Computed values

- amorphous GaZnO_x (Ga/Zn = 5/1), O atom (of a hydroxyl; neighbours Ga at 1.85 Å (which has 4 O), Zn at 2.01 Å (5 O); H at 0.966 Å; 0.97 Å from the defect) at interstitial H (charge +1; as a hydroxyl; nearest metals Ga at 2.5 Å, Zn at 2.6 Å, Ga at 2.8 Å, Ga at 3.4 Å and Zn at 3.5 Å): LAK ΔSCF on r²SCAN geometries (remark: a learned potential made the glass; includes a lasting rearrangement of the glass; without the cell's charged background, about 0.2 eV higher per unit of positive charge) core-level O 1s binding-energy shift (relative to its element's mean in the defect-free film) 1.39 eV
- the reaction SiH2SiH2* → 2 SiH2* on Co/Si-terminated CoSi(100) precovered with 12.8 Si per nm², 1.17 nm² cell: optB88-vdW//rev-vdW-DF2 (remark: the same calculation in rev-vdW-DF2 missed its lab check on clean surfaces' barriers; the surface itself rearranges) activation barrier from the adsorbed reactant 1.26 eV
- one absorbed water molecule (undissociated or split into a hydroxyl pair) in an amorphous oxide with cation ratio In:Ga:Zn = 5:1:3, at a site beside a void where it rests at charge 0 as two hydroxyls, with O bonded to Zn at 1.93 Å, In at 2.14 Å, and O bonded to In at 2.18 Å, Zn at 2.22 Å, In at 2.25 Å: HISS (remark: a learned potential made the glass; not checked against measurements, and a related check on crystals missed; one site in one model) energy as two hydroxyls less that as the whole molecule -0.44 eV
- the reaction RuO4* → RuO3* + O* on Ru(0001) precovered with 9.8 O per nm², 1.02 nm² cell: optB88-vdW//rev-vdW-DF2 (remark: this method puts whole depositions too far uphill) reaction energy (each species adsorbed separately) -0.96 eV
- amorphous Ga-Zn oxide (Ga:Zn = 1:5), O atom (bonded to 4 Zn; 2.91 Å from the defect) at an O vacancy holding one H (charge +1; as H on metal; the missing O was bonded to 4 Zn; nearest metals Zn at 1.8 Å, Zn at 1.9 Å, Zn at 1.9 Å, Zn at 2.7 Å and Ga at 3.8 Å): HSE06 on r²SCAN geometries (remark: such values missed their lab check; a learned potential made the glass) quadrupole coupling C_Q of ¹⁷O -2.06 MHz
- Co at the Σ5 (210)[001] symmetric tilt grain boundary in fcc Cu, replacing Cu, 7.0 solute atoms per nm²: PBEsol + Landauer transport (remark: the same calculation in r2SCAN missed its lab check on pure metals' clean boundaries; the solute hardly binds there; the solute's site lies off the boundary plane; the functionals differ widely on the added resistance; what a magnetic solute adds depends strongly on the functional) specific resistance of one spin channel alone (spin up) 0.402 fΩ m², specific resistance of one spin channel alone (spin down) 3.21 fΩ m²
- clean Si(111)-2×2 with adatoms, gain peak (mostly the symmetric Ge-H stretch of GeH3 bonded to Si) in the infrared difference spectrum (after less before, reacting groups only, field normal to the surface, 20 cm-1 line width) of the step GeH4(g) → GeH3* + H* (at an adatom and the nearest rest atom (bare Si and bare Si)), supercell cross-section 1.5 nm²: r²SCAN+rVV10 (remark: not checked against measurements; this method's intensities are noisy on Si and Ge, and weak ones by twofold or more; the product may have lower forms) infrared intensity gained (per cell, as that of one line of the same height) 72 km/mol
- amorphous GaZnO_x (Ga/Zn = 1/1), O atom (bonded to 2 Ga and 1 Zn; 3.24 Å from the defect) at an O vacancy (charge +2; the missing O was bonded to 2 Ga and 1 Zn; nearest metals Zn at 2.7 Å, Ga at 2.7 Å, Ga at 3.1 Å, Zn at 3.7 Å and Ga at 3.8 Å): LAK on r²SCAN geometries (remark: such values missed their lab check; a learned potential made the glass) quadrupole coupling C_Q of ¹⁷O 6.45 MHz
- neutral B atom interacting with a neutral F atom in vacuum, lowest electronic state obtained, classical binary collision, repulsive part of the potential only, fluorine on boron at rest, incident energy in the lab frame: scalar-relativistic r²SCAN (remark: not checked against measurements) nuclear stopping cross section (at 276 eV) 146 eV Å², nuclear stopping cross section (at 827 eV) 236 eV Å², nuclear stopping cross section (at 2757 eV) 278 eV Å², nuclear stopping cross section (at 8272 eV) 271 eV Å²
- clean Mo(110) surface, surface Mo atom (bonded to 10 Mo, and to Ti of the adsorbate; level with the adsorbate-free surface's top heavy atom; one of 2 alike) beside the adsorbed product of the step TiCl2* → TiCl* + Cl* (earlier: TiCl4 dissociates at its bond to Cl, then the fragment gives Cl to the face), surface concentration Γ = 0.89 nm⁻²: PBEsol ΔSCF on r²SCAN+rVV10 geometries (remark: its lab check passed, but had no case like this; the product may have lower forms) core-level Mo 3d5/2 binding energy (from the Fermi level, calibrated to one measured line) 227.50 eV, core-level Mo 3d5/2 binding-energy shift (relative to the substrate's own line) -0.40 eV
- MnI(CO)₄ + CO dissociation channel of the isolated MnI(CO)₅ molecule: r²SCAN-D4//ωB97X-D3(BJ) (remark: not checked against measurements) bond dissociation energy at 0 K 1.43 eV
- F on O's site in amorphous In-Ga-Zn oxide (In:Ga:Zn = 1:1:2), mean over 5 sites with 1 In + 2 Zn around the defect's anion, Fermi level at the conduction band minimum, against ½F2 and ½O2: HSE06 (remark: a learned potential made the glass; not checked against measurements) formation energy (charge +1) -0.71 eV
- amorphous InGaO_x (In/Ga = 3/1), O atom (bonded to 2 In and 1 Ga at 1.85 to 2.17 Å), non-defective cell, melt-quench realization 2: r²SCAN (remark: such values missed their lab check; a learned potential made the glass) quadrupole coupling C_Q of ¹⁷O 5.65 MHz, field-gradient asymmetry η 0.21
- neutral Fe atom interacting with a neutral Tc atom in vacuum, ΔE = E_pair − ΣE_atom, lowest electronic state identified: scalar-relativistic MP2 (remark: not checked against measurements) interaction energy (0.7 Å apart) 530.0 eV, interaction energy (0.8 Å apart) 292.9 eV, interaction energy (0.9 Å apart) 167.0 eV, interaction energy (1 Å apart) 95.84 eV, interaction energy (1.1 Å apart) 53.60 eV
- gas-phase fragmentation of the ReO₂F⁻ anion to O⁻ and neutral ReOF: ωB97M-V//ωB97X-D3(BJ) (remark: not checked against measurements) dissociation energy at 0 K 7.49 eV
- tetragonal (P42/nmc) Hf₀.₅Zr₀.₅O₂:Al with Al at a cation-site fraction of 6.25% and compensating V_O at an O-site fraction of 1.56%, Hf₁₅Zr₁₅Al₂O₆₃ SQS supercell, one configuration, matched to the polar phase's (111) plane at +3% biaxial strain, own lowest-energy orientation: r²SCAN (remark: the same calculation in r2SCAN+rVV10 missed its lab check; the tetragonal cell is distorted, and is tetragonal only on average) energy relative to the monoclinic film 16.6 meV per formula unit
- low-density non-crystalline InGaZnO₄ (mass density 5.24 g/cm³), O atom (bonded to 2 In, 1 Ga and 1 Zn; 3.01 Å from the defect) at an O vacancy (charge 0; the missing O was bonded to 2 Ga and 1 Zn; nearest metals Zn at 1.4 Å, Ga at 1.7 Å, Ga at 2.8 Å, Ga at 3.6 Å and In at 3.7 Å): r²SCAN (remark: such values missed their lab check; a learned potential made the glass) quadrupole coupling C_Q of ¹⁷O -2.90 MHz, field-gradient asymmetry η 0.67
- tetragonal (P42/nmc) HfO2 with Ce on 6.25% of the cation sites, clamped to the polar phase's (111) plane at +1% biaxial strain, in its own lowest orientation, one quasi-random Hf30Ce2O64 cell: HSE06 on r²SCAN+rVV10 geometries (remark: not checked against measurements; the tetragonal cell is distorted, and is tetragonal only on average) theoretical band gap (counting any defect levels) 4.02 eV
- the gas-phase dissociation Y(tBu)Cl2⁺ → YCl2 + tBu⁺: ωB97M-V//ωB97X-D3(BJ) (remark: not checked against measurements) dissociation energy at 0 K 1.89 eV
- gas-phase reaction Te(tBu)2 + NH3 → Te(tBu)(NH2) + isobutane: r²SCAN-D4//PBE0-D3(BJ) (remark: not checked against measurements; the barrier from the reactants' complex may be much higher) activation enthalpy at 298 K (one step, from separated reactants) 212.1 kJ/mol
- Be in place of Al at the 180° domain wall on (11-20) in wurtzite AlN, the armchair inversion boundary, charge -1, one defect per 107 Å² of wall, wall moving held flat: HSE06 on r²SCAN+rVV10 geometries (remark: not checked against measurements; uncorrected for its images' field, which can attract the wall) barrier for the wall to step through the defect (easier direction) 1.914 eV, barrier for the wall to step through the defect (harder direction) 1.914 eV, highest overall climb for the wall to pass the defect (easier direction) 2.144 eV, highest overall climb for the wall to pass the defect (harder direction) 2.160 eV
- a-InGaZnO (In:Ga:Zn = 1:3:2), Zn atom (bonded to 4 O; 2.46 Å from the defect) at interstitial H (charge +1; as a hydroxyl; nearest metals Zn at 2.5 Å, In at 2.5 Å, Ga at 2.5 Å, Zn at 2.6 Å and In at 2.7 Å): HSE06 on r²SCAN geometries (remark: such values missed their lab check; a learned potential made the glass) quadrupole coupling C_Q of ⁶⁷Zn 48.1 MHz
- a parallel bilayer of MoS2 midway between AbA BcB and AbA CaC stacking, sites lettered from the bottom, anions in capitals, doped by two symmetric gates, carriers at 300 K, atoms held fixed: r²SCAN+rVV10 (remark: not checked against measurements) electronic free energy relative to AbA BcB stacking with 3×10¹³ electrons per cm² 14.40 meV per unit cell
- the aqueous reaction HF + SiH(GeH3)3 → SiF(GeH3)3 + H2, undissociated molecules at 1 mol/L in pure water, no explicit solvent: r²SCAN-D4/SMD//B3LYP-D4 (remark: checked against only a few measurements; the continuum hydrates HF too weakly) Gibbs energy of reaction at 25 °C -76.3 kJ/mol